DFT results

At the RPBE//rev-vdW-DF2 level, the reaction Rh(EtCp)(chd)* + O* → Rh(cyclo[C(CHCH3)CHCHCHCH])(chd)* + OH* on Rh(211) (chd: 1,3-cyclohexadiene) shows an activation barrier from the separately adsorbed reactants of 2.07 eV.
According to rev-vdW-DF2, the reaction dmap* + HI* → Hdmap* + I* on Ni(111) (Hdmap: 1-dimethylamino-2-propanol, dmap: 1-dimethylamino-2-propoxide) (remark: this method missed its lab check; the path may rise further; only an estimate, as no saddle converged) has an activation barrier from the separately adsorbed reactants of 0.61 eV.
According to optB88-vdW//rev-vdW-DF2, the reaction Ir(hfac)* + O* → Ir* + CF3C(O)2CHC(CF3)O* on Ir(211) (hfac: hexafluoroacetylacetonate) (remark: the same calculation in rev-vdW-DF2 missed its lab check; the barrier may be too low, as DFT didn't follow the whole path; a much lower path may exist) has an activation barrier from the separately adsorbed reactants of 1.98 eV.
According to optB88-vdW//rev-vdW-DF2, the elementary step cyclo[CCHCH2CH(O)CHCH]* + O* -> cyclo[CCHCHCH(O)CHCH]* + OH* on the Ru(10-15) surface (remark: the same calculation in rev-vdW-DF2 missed its lab check) has an activation barrier from the separately adsorbed reactants of 1.71 eV.
According to rev-vdW-DF2, the reaction MoOF4* + B* → MoOF3* + BF* on Mo(110) precovered with 23.2 B per nm² (1.12 nm² cell) (remark: this method missed its lab check on clean surfaces' barriers; the barrier may be too high, as the path starts above the reactants' lowest state; the barrier may be too low, as DFT didn't follow the whole path; DFT didn't follow the whole path) has an activation barrier from the separately adsorbed reactants of 0.70 eV.
According to RPBE//rev-vdW-DF2, the reaction Rh(Me-amd)* + H* → Rh* + HMe-amd* on Si-terminated MnP-type RhSi(011) (axes b < a < c) (HMe-amd: N,N'-dimethylacetamidine, Me-amd: N,N'-dimethylacetamidinate) (remark: the saddle is only one stage's, and another may be higher; DFT didn't follow the whole path) has an activation barrier from the separately adsorbed reactants of 0.86 eV.
At the rev-vdW-DF2 level, the reaction TaH2* + H* → TaH* + H2* on Si-terminated TaSi2(10-12) (remark: this method missed its lab check; the surface itself rearranges) shows an activation barrier from the separately adsorbed reactants of 1.17 eV.
At the RPBE//rev-vdW-DF2 level, the surface reaction Pt(CH3)2* + O* ⟶ Pt(CH2)(CH3)* + OH* on the Pt(111) slab shows an activation barrier from the separately adsorbed reactants of 1.30 eV.